{"formula": "In₃Al₂P₂As₃", "sg": "R3m", "case": "-0.5% biaxial strain in the (0001) plane", "xc": "PET-OMat-S+D3(BJ) (machine-learned potential)", "volume per atom [Å^3/atom]": 24.8}